Calculated properties

With r²SCAN, we obtain for intermetallic Y<sub>4</sub>CoPt in C2/c, No. 15 a total magnetic moment per atom of 0.00 μ_B/atom.

Calculations on TaRuAs in Pnma with r²SCAN yield an imaginary part of the dielectric constant due to interband transitions at 3 eV of 22 and an imaginary part of the dielectric constant due to interband transitions at 5 eV of 9.9.

Calculations on intermetallic Nb<sub>2</sub>V<sub>2</sub>W<sub>3</sub> in C2/m, No. 12 with r²SCAN yield an unsigned on-site spin magnetic moment (V, w/ SOC) of 0.41 Bohr magnetons and a total spin moment (SOC included) of 0.85 μB per formula unit.

With r²SCAN, we obtain for Sc4AgGa2Al in R-3m a shortest Sc–Ga bond length of 2.89 angstrom, a shortest Sc–Ag bond length of 2.92 angstrom and a shortest Sc–Al bond length of 2.92 angstrom.

With r²SCAN, we obtain for intermetallic Ta<sub>2</sub>MoMn in Pmma, No. 51 an absorption cross section per unit volume of a small sphere in water from 400 to 700 nm of 9.7 μm²/μm³ and an absorption cross section per unit volume of a small sphere in water from 700 to 1350 nm of 4.6 μm²/μm³.

With r2SCAN+U, we obtain for CoGa2TeO8 in Cmmm a 5s-projected electron count per Te site in the occupied bands of 0.7, a normalized first moment of the occupied Te 5s projected density of states about the VBM of -10.18 eV, a 5p-projected electron count per Te site in the occupied bands of 1.2, a normalized first moment of the occupied Te 5p projected density of states about the VBM of -6.10 eV, a 2p-projected electron count per O site in the occupied bands of 4.9 and a normalized first moment of the occupied O 2p projected density of states about the VBM of -3.07 eV.

Calculations on BaInSn in Imm2 with r²SCAN yield a cell volume per atom of 34.8 Å³ per atom.

Calculations on cesium lithium indium chloride (CsLiIn<sub>2</sub>Cl<sub>8</sub>) in R-3, No. 148 with r2SCAN+rVV10 shifted to the HSE06 gap yield a zero-frequency electronic refractive index of 1.74, a high-frequency dielectric constant ε<sub>∞</sub> of 3.04, a refractive index at 589 nm of 1.77, a birefringence in the long-wavelength limit of 0.026, a birefringence Δn at 589 nm of 0.029 and a reciprocal dispersive power of 36.